r2SCAN+rVV10 predicts that a neutral Ge vacancy (site 1 of 9) in Ge3Si [Cm] (36-atom cell, Si-rich) (remark: doubtful: it includes the strain energy of another functional's geometry) has a formation energy of 3.24 eV.
PET-OMat-S (machine-learned potential) gives a neutral H_i center in wurtzite AlP [P63mc] (in the phosphorus-rich limit, using a cell of 36 atoms) a formation energy of 1.38 eV.
PET-OMat-S (machine-learned potential) predicts that a neutral V_Ni center (16-fold site) in C15b HfNi5 (in the nickel-rich limit, using a cell of 24 atoms) has a formation energy of 1.66 eV.
r2SCAN+rVV10 predicts that a neutral V_Sn center in PbSnO3 [Cmcm] (30-site supercell, all Δμ = 0 relative to the elemental phases) (remark: doubtful: it includes the strain energy of another functional's geometry) has a formation energy of 8.49 eV.